When an O vacancy near the interface of Si2N2O on Si(001) (1.8 Å into the amorphous Si2N2O from interface 2, at a site bonded to 2 Si) is calculated with r²SCAN (remark: one site in one model; shallow levels aren't counted; a lower state of another sort isn't counted), the stable charge state at the Si VBM is 1 e and the thermodynamically stable charge state for E_F at the Si CBM is 0.00 e.

We ran DD-RSH-CAM on substitutional Zr on the Dy site (Zr_Dy) in dysprosium sesquioxide [Ia-3, cubic] (on the 8a site with 6 O neighbours at a mean 2.28 Å) (remark: less sure for a partly filled d or f shell; a lower state may be missing; the host's gap may be too wide; this method missed its lab check) and found that its (1+/0) thermodynamic transition level above the valence band edge is 6.08 eV, its (1+/0) thermodynamic transition level below the conduction band edge is 0.66 eV, its (0/1-) thermodynamic transition level above the valence band edge is 6.40 eV and its (0/1-) thermodynamic transition level below the conduction band edge is 0.33 eV.

When the 96 O atoms in amorphous phase of In-Ga-Zn-O with 1:3:2 cation stoichiometry (defect-free, quenched sample 2) is calculated with r²SCAN (remark: such values missed their lab check; a learned potential made the glass), the mean absolute ¹⁷O quadrupolar coupling constant C_Q over all sites is 4.28 MHz, the mean oxygen-17 quadrupolar coupling magnitude C_Q for the 67 atoms with 3 metal nearest neighbours is 4.93 MHz and the mean oxygen-17 quadrupolar coupling magnitude C_Q for the 29 atoms with 4 metal nearest neighbours is 2.76 MHz.

We ran transition-state theory on r2SCAN+rVV10 on the reaction [C4H9O3P]H* + MoO2Cl2 → [C4H9O3P]MoO2Cl* + HCl at a full inhibitor layer of butylphosphonic acid (bound by BuPO3H2 + OH* → PC4H10O3* + H2O; 3.4 per nm²) on amorphous MoO3 with 4.1 OH per nm² (a model of molybdenum's native oxide) (1.46 nm² cell, gas at 10 Pa) (remark: not checked against measurements; from a constrained structure, not a true saddle; one patch of a glass that a learned potential made; with estimated vibrations) and found that its Arrhenius activation energy of the reaction from the adsorbed state at 400 °C is 0.55 eV, its log10 A (s⁻¹), reaction from the adsorbed state, 400 °C is 13.2, its decadic logarithm of the rate coefficient in s⁻¹ for reaction out of the adsorbed state at 400 °C is 9.1 and its log10 of the reactive sticking probability at 400 °C is -4.0.